QSGW with the vertex predicts that HgCdSe2 (mercury cadmium selenide) (space group No. 115) has a band gap by QSGW with the vertex of 1.01 eV and a least direct gap by QSGW with the vertex of 1.01 eV.